Formula & Space group & Method & Cell volume per atom [Å3/atom] \\
\hline
monoclinic Mg2Cd4SeTe5 & Cm & GGA-PBEsol & 32.8 \\